First-principles data

LaScSi (space group No. 129) was studied in r²SCAN, where its mean Bader charge (La) equals 1.14 e, its mean Bader charge (Sc) equals 1.26 e and its mean Bader charge (Si) equals -2.39 e.

Within r²SCAN, Tb₂O₃ (space group No. 12) is found to have a distance to the next valence band of 0.01 eV.

Ba₂GeSi₃O₁₀ (space group No. 4) was studied in r²SCAN, where its energy of formation equals -2.93 eV/atom.

Within r2SCAN+rVV10, C₂H₁₀Cl₄CuN₂ (space group No. 14) is found to have an energy above hull of 54 meV/atom, a cohesive energy of 3.59 eV/atom and a density of 2.15 g/cm³.

C18H16N2O4 (space group P-1) was studied in r2SCAN+SOC, where its valence spin splitting equals 0.00 meV, its valence spin splitting coefficient α equals 0.00 eV Å, its conduction spin splitting equals 0.00 meV and its conduction spin splitting coefficient α equals 0.00 eV Å.

Within r2SCAN+rVV10, Ba4TiSb4 (space group P42/nmc) is found to have a field gradient Vzz (Ba) of 2.96 ×10²¹ V/m², a field gradient's asymmetry (Ba) of 0.13, a quadrupole coupling size (Ba) of 16.9 MHz, a highest NQR line (Ba) of 8.47 MHz, a field gradient Vzz (Ti) of 1.19 ×10²¹ V/m² and a field gradient's asymmetry (Ti) of 0.00.

Within r²SCAN, Sr₃HgIn (space group No. 63) is found to have an energy of formation of -0.47 eV/atom.

Within r2SCAN+rVV10, Sb₅Se₈ (space group No. 216) (remark: metallic, and in good metals electrons carry most of the heat) is found to have a bulk over shear modulus of 7.87, a longitudinal sound speed of 2.71 km/s, a transverse sound speed of 0.89 km/s, a mean sound speed of 1.02 km/s, a Debye temperature of 96 K and a minimum lattice thermal conductivity of 0.25 W/(m K).

Within r²SCAN, Mg2Zr (space group C2/m) is found to have a mean Bader basin volume (Mg) of 15.5 Å³ and a mean Bader basin volume (Zr) of 36.1 Å³.

Within r²SCAN, Pt₅AgSi (space group No. 123) is found to have an interband ε2 (0.5 eV) of 90, an interband ε2 (0.75 eV) of 47, an interband ε2 (1 eV) of 33, an interband ε2 (1.25 eV) of 24, an interband ε2 (1.5 eV) of 23 and an interband ε2 (2 eV) of 22.

BaPb₂O₂S (space group No. 11) was studied in r2SCAN+rVV10, where its distance to the next valence band equals 0.26 eV.

MgRh₂Cu (space group No. 123) was studied in r²SCAN, where its plasma frequency equals 5.87 eV, its rms Fermi velocity equals 5.10 ×10⁵ m/s, its resistivity times mean free path equals 8.10 ×10⁻¹⁶ Ω m², its lowest plasma frequency equals 5.81 eV, its highest plasma frequency equals 5.99 eV and its resistivity times mean free path along best axis equals 7.65 ×10⁻¹⁶ Ω m².

C24H14O4 (space group P-1) was studied in r2SCAN+rVV10, where its gap slope with pressure equals -66.0 meV/GPa, its calculated gap slope with log volume equals 0.84 eV, its calculated least direct gap slope with log volume equals 0.65 eV and its hydrostatic bulk modulus equals 12.7 GPa.

Li₂PuN₂ (space group No. 164) was studied in r²SCAN, where its quadrupole coupling size (N) equals 0.211 MHz and its highest NQR line (N) equals 0.189 MHz.

Within r²SCAN, CaYCuSi₃ (space group No. 69) is found to have a field gradient Vzz (Cu) of 3.18 ×10²¹ V/m², a field gradient's asymmetry (Cu) of 0.13, a quadrupole coupling size (Cu) of 16.9 MHz and a highest NQR line (Cu) of 8.49 MHz.

Within r²SCAN, AgIr₄S₈ (space group No. 12) is found to have an elastic constant (C44) of 46.6 GPa, an elastic constant (C55) of 58.2 GPa, an elastic constant (C66) of 53.4 GPa, an elastic constant (C15) of -0.5 GPa, an elastic constant (C25) of -5.2 GPa and an elastic constant (C35) of 0.0 GPa.

melilite-type Eu₂MgSi₂O₇ was studied in r²SCAN, where its gap slope with pressure equals -6.5 meV/GPa, its calculated gap slope with log volume equals 0.62 eV, its calculated least direct gap slope with log volume equals 0.63 eV, its log moment slope with log volume equals 0.01 and its hydrostatic bulk modulus equals 95.6 GPa.

Within r²SCAN, Sc₄NiAg₃ (space group No. 123) is found to have a plasma frequency of 5.26 eV, a rms Fermi velocity of 5.27 ×10⁵ m/s and a resistivity times mean free path of 9.75 ×10⁻¹⁶ Ω m².

Sc4Pd2Zn (space group R-3m) was studied in r²SCAN, where its absorption of a small sphere in water (400 to 700 nm) equals 25 μm²/μm³ and its absorption of a small sphere in water (700 to 1350 nm) equals 7.3 μm²/μm³.

Sc₂Ir₃Al₉ (space group No. 63) was studied in r²SCAN, where its nearest neighbours (Ir–Al) equals 2.50 Å and its nearest neighbours (Sc–Al) equals 2.97 Å.

SrMgGe₂O₆ (space group No. 15) was studied in r2SCAN shifted to the HSE06 gap, where its refractive index at 589 nm (at 17° from c) equals 1.75, its refractive index at 589 nm (along b) equals 1.77 and its refractive index at 589 nm (at 33° from a) equals 1.79.

TaNb2Mn9 (space group R-3m) was studied in r²SCAN, where its plasma frequency equals 1.20 eV, its rms Fermi velocity equals 1.01 ×10⁵ m/s, its resistivity times mean free path equals 38.1 ×10⁻¹⁶ Ω m², its lowest plasma frequency equals 1.09 eV, its highest plasma frequency equals 1.26 eV and its resistivity times mean free path along best axis equals 36.3 ×10⁻¹⁶ Ω m².

Within r²SCAN, MoNi12Cu3 (space group P4/mmm) is found to have an energy of formation of 0.03 eV/atom.

Within r2SCAN+U, Pu2F5 (space group Ibam) is found to have a mean Bader charge (Pu) of 2.04 e and a mean Bader charge (F) of -0.82 e.